## Rh2ZnGa2 (space group P4/mbm)
r²SCAN results
reflectivity (450 nm): 43 %
reflectivity (550 nm): 48 %
reflectivity (633 nm): 45 %
reflectivity (650 nm): 45 %

## BaSr2Ga2Sn2 (space group Immm)
r²SCAN results
reflectivity (450 nm): 46 %
reflectivity (550 nm): 46 %
reflectivity (633 nm): 42 %
reflectivity (650 nm): 42 %

## MgAg3Au (space group Cmcm)
r²SCAN results
reflectivity (450 nm): 66 %
reflectivity (550 nm): 89 %
reflectivity (633 nm): 91 %
reflectivity (650 nm): 91 %

## Cs2Pb2PaS6 (space group C2/m)
r²SCAN+rVV10 results
reflectivity (450 nm): 24 %
reflectivity (550 nm): 20 %
reflectivity (633 nm): 17 %
reflectivity (650 nm): 16 %